Computed values

zinc-blende ZnSe (space group F-43m), P on Zn's site by DD-RSH-CAM → ZPL (h⁺ capture at q = 0) 1.88 eV, relaxation energy for hole capture in charge state 0 0.93 eV, mean phonon energy Eph for capture of a hole by the 0 charge state 13 meV, lower bound on the Huang–Rhys factor S for hole capture in charge state 0 73.8, classical barrier ΔEb for non-radiative hole capture in the 0 charge state 0.24 eV, vertical emission energy for radiative hole capture by the 0 state 0.94 eV
3C-SiC (space group F-43m), Sn on C's site by DD-RSH-CAM → zero-phonon line for electron capture in charge state +1 1.34 eV, reorganization energy for electron capture by the q = +1 defect 0.38 eV, average phonon energy for electron capture in charge state +1 81 meV, Huang–Rhys factor S (lower bound, electron capture, q = +1) 4.7, classical CC-diagram barrier to nonradiative electron trapping by a defect of charge +1 0.61 eV, free-to-bound emission peak (radiative electron capture, initial q = +1) 0.96 eV
cubic gallium monoarsenide, B(i) by r²SCAN with HSE06 band edges (remark: a lower state may be missing; a charge may not be stable) → ZPL (h⁺ capture at q = 0) 0.94 eV, relaxation energy for hole capture in charge state 0 0.51 eV, full width at half maximum of the emission band at 300 K for hole capture at charge 0 0.39 eV
wurtzite aluminium nitride (space group P6_3mc), Na(Al) by r²SCAN with HSE06 band edges + a polaron self-interaction correction → zero-phonon line for electron capture in charge state -1 3.34 eV, reorganization energy for electron capture by the q = -1 defect 0.70 eV, average phonon energy for electron capture in charge state -1 80 meV, Huang–Rhys factor S (lower bound, electron capture, q = -1) 8.8, classical CC-diagram barrier to nonradiative electron trapping by a defect of charge -1 2.46 eV, full width at half maximum of the emission band at 300 K for electron capture at charge -1 0.58 eV